r2SCAN gives La<sub>4</sub>Y<sub>2</sub>O<sub>9</sub> in C2/m, #12 (-1.5% (001) biaxial strain) a harmonic mean of the directional hole effective masses of 1.752 mₑ, a strain energy E<sub>s</sub> of 5.810 meV per atom and an average in-plane stress (σ<sub>xx</sub> + σ<sub>yy</sub>)/2 (tensile > 0) of -3.871 GPa.

PBEsol predicts that Sn<sub>2</sub>HF in P-4m2, #115 (P = 6 GPa) has a D(E) averaged from about 0.2 eV below to about 0.2 eV above E<sub>F</sub> of 0.323 states/eV per atom.